DFT results

[MACE-MPA-0 (machine-learned potential)] Si6CGe5 (Pm), neutral C interstitial, 24-atom cell, from the pure elements: E_form = 0.57 eV
[GGA-PBEsol] VMoPt4Si6 (#6), neutral Pt vacancy (Vac(Pt)) (site 1 of 4), 24-atom supercell, referenced to the pure elements: E_form = 2.71 eV